Bi2Te2Se [R-3m] by PET-MAD-S 1.6+D3(BJ) (machine-learned potential) -> ΔHf -0.36 eV atom⁻¹; vs experiment: formation enthalpy -112 kJ/mol